Simulation summary

| formula | symmetry | functional | elastic Debye temperature [K] |
|---|---|---|---|
| ZrAl4SiO10 | Amm2 | rigid-ion Morse (force field) | 637.4 |